Computed values

GW (G0W0@PBE) run on wurtzite AlN (space group P63mc) finished: theoretical smallest direct gap = 5.628 eV; vs observed: band gap = 6.2 eV (2H, direct)
EDIP (force field) run on BC8 Si, biaxially strained by -2% in the (001) plane finished: lowest optical phonon at the zone centre (negative if imaginary) = 58.60 cm⁻¹
PW91 run on IrCo (space group R-3m), biaxially strained by -2.25% in the (0001) plane, cell otherwise fixed (remark: not the ground state) finished: net magnetic moment = 0.65 μB/atom
BLYP run on ordered W0.5Mo0.5S2, two-dimensional (2D) nanosheet finished: theoretical smallest direct gap = 1.863 eV